First-principles data

With DFT (PBEsol), we obtain for BaPdS2 [Cmcm] (-3% biaxial strain in the (001) plane) a ΔE vs. the undeformed cell of 17.00 meV/atom and a mean in-plane normal stress in the tension-positive convention of -3.813 GPa.